With optB88-vdW//rev-vdW-DF2, we obtain for the elementary step HCOOH* ⟶ CHOH* + O* on a Ru(101̄5) surface precovered with 4-isopropyltoluene at 0.6 nm⁻² (1.69 nm² cell, cymene: p-cymene) (remark: the same calculation in rev-vdW-DF2 missed its lab check on clean surfaces' barriers; the barrier may be far too high, as the path may not begin at the reactant's lowest pose; the search may have missed a lower arrangement of the layer; the clean surface was searched harder than the layer; the clean surface's value is doubtful; the clean surface's cell may differ in width) a TS energy shift, covered minus clean surface, gas-referenced of 0.05 eV.